First-principles data

Task: estimate the DFT-r2SCAN result for Mg solute at the fcc Ir Σ3 (111)[1$\bar{1}$0] STGB (coherent twin) (boundary loaded with 1.3 solute atoms per nm²) (remark: this method missed its lab check).
Answer: solute segregation energy from its most stable site in bulk Ir to the most favourable segregation site (negative for exothermic segregation) -0.19 eV

Task: estimate the RPBE result for titanium diffusion along the coincidence-site-lattice interface between iridium (111) and nitrogen-terminated TiN(111) (16:13 surface unit cells, twist angle 13.9°, in-plane strain in TiN of 0.8% and 0.8%) (remark: the same calculation in r2SCAN missed its lab check; an idealized interface).
Answer: energy of the segregated solute minus that at its most stable site in bulk Ir -1.20 eV